crystal, symmetry, case, observed, theory, remark, heat of formation [eV/atom]
TaWC, P3m1, -, -, SevenNet-l3i5 (machine-learned potential), -, -0.29
VTa2NbO8 (vanadium tantalum niobium oxide), Cmm2, -, -, LAK, doubtful: it includes the strain energy of another functional's geometry, -3.02
Sn2Pb3SSe4, Cm, -, -, GGA-PBEsol, -, -0.50
VTaNbO6 (vanadium tantalum niobium oxide), C2/m, -, -, GGA-PBEsol, -, -2.63
OsFe3B8 (osmium iron boride), Amm2, -, -, DFT-LDA, -, -0.33
BaZrTi2O7, Imma, -, -, LAK, doubtful: it includes the strain energy of another functional's geometry, -3.37
SmY2O4Cl, P4/mmm, -, -, GGA-PBE, -, -3.13
Ba2Pd4PGe3, P4mm, -, -, PW91, doubtful: it includes the strain energy of another functional's geometry, -0.69
Ta3Hf4ZrSi8 (tantalum hafnium zirconium silicide), Pmm2, -, -, PET-OMat-S (machine-learned potential), -, -0.38
CuSnO2 (copper tin oxide), P4mm, -, -, r²SCAN, doubtful: it includes the strain energy of another functional's geometry, -0.95
Ni2In-type Cu2In, -, -, formation enthalpy = -24 kJ/mol (η), vdW-DF, doubtful: it includes the strain energy of another functional's geometry, 0.20
Al2NP, P3m1, -, -, PBE+D3(BJ), -, -0.70
W4S5Se3, Pm, Pm order with 25% unlike pairs, -, DFT-LDA, doubtful: it includes the strain energy of another functional's geometry, -0.87
Pb4Mn2O7, Cmce, -, -, PBE+U, -, -1.61
titanium dioxide(B), -, -, TiO2 (phase not stated): formation enthalpy = -939.7 kJ/mol (298.15 K), LAK, doubtful: it includes the strain energy of another functional's geometry, -3.42
Ti3Pd5, P4/mmm, -, -, PET-OMat-S (machine-learned potential), -, -0.63
K-Na-Pb compound K3NaPb8, P3m1, -, -, PET-OMat-S (machine-learned potential), -, -0.15
HfWS8 (hafnium tungsten sulfide), P422, -, -, RPBE, -, -0.36
GeSi3C4, R3m, -, -, SCAN, doubtful: it includes the strain energy of another functional's geometry, 0.65
Pd2RuNiGe2 (palladium ruthenium nickel germanide), P-6m2, -, -, GGA-PBE, doubtful: it includes the strain energy of another functional's geometry, -0.22
In2BSb3, I-4m2, -, -, GGA-PBEsol, doubtful: it includes the strain energy of another functional's geometry, 0.30
Ce2BaSnO6, R3, -, -, MACE-MPA-0+D3(BJ) (machine-learned potential), -, -2.99
D03 Fe3Ga, -, -, -, MACE-MPA-0 (machine-learned potential), -, -0.11
Sr2HfPbO6 (strontium hafnium lead oxide), Amm2, -, -, SevenNet-0 (machine-learned potential), -, -2.52